Computed values

- monoclinic HfS2Te4Zr2 (space group Cm, No. 8): MACE-MPA-0 (machine-learned potential) (remark: doubtful: it includes the strain energy of another functional's geometry) ΔE_f -1.09 eV/atom
- tetragonal Mg5Ta4 (space group I4/mmm, No. 139): r2SCAN+rVV10 (remark: doubtful: it includes the strain energy of another functional's geometry) ΔE_f 0.18 eV/atom
- Hf4Ti2Si3Ge (space group Cm): GGA-PBEsol ΔE_f -0.70 eV/atom
- tetragonal Ge2Ir2Th (space group P4/nmm, No. 129): HSE (remark: doubtful: it includes the strain energy of another functional's geometry) ΔE_f -0.99 eV/atom